We ran RPBE on an ultrathin sheet of Al4NP3 and found that its formation energy from the elements is -0.21 eV atom⁻¹.